DFT results

We ran r²SCAN+SOC on cubic NiV3 [Pm-3n] and found that its electronic DOS in a window of about ±0.4 eV centered on the Fermi energy is 1.279 states/eV per atom.
When a neutral scandium antisite on the palladium site in cubic ZnAuPdSc [F-43m] (32-atom supercell) is calculated with r²SCAN+SOC, the electronic DOS in a window of about ±0.4 eV centered on the Fermi energy is 0.532 states/eV per atom.
We ran HSE06 on monoclinic Hf3Ba3As5P [Cm] and found that its electronic DOS in a window of about ±0.4 eV centered on the Fermi energy is 0.104 states/eV per atom and its formation energy referenced to the R-3m phases of BaHfAs2 and BaHfP2 is 1.611 meV atom⁻¹.
When Au substituting for Mg (site 3 of 3) in Ba2Mg4Sn3Ge [C222] (1 in 12) is calculated with SOGGA11, the electronic DOS in a window of about ±0.4 eV centered on the Fermi energy is 0.335 states/eV per atom.
We ran PBEsol on a gallium substitutional on cadmium (site 2 of 3) in monoclinic HgCd5O6 [C2/m] (1 out of 15) and found that its electronic DOS in a window of about ±0.4 eV centered on the Fermi energy is 0.039 states/eV per atom.
When a cadmium substitutional on gold in cubic InAu2Ca [Fm-3m] (1 out of 16) is calculated with r2SCAN, the electronic DOS in a window of about ±0.4 eV centered on the Fermi energy is 0.354 states/eV per atom.
When a neutral indium antisite on the iridium site in tetragonal InIr2Ti2 [P4/mbm] (40-atom supercell) is calculated with mBEEF, the electronic DOS in a window of about ±0.4 eV centered on the Fermi energy is 0.533 states/eV per atom.
We ran HSE03 on a neutral In-on-Au antisite in Au4In [C2/m] (30-atom cell) and found that its electronic DOS in a window of about ±0.4 eV centered on the Fermi energy is 0.228 states/eV per atom.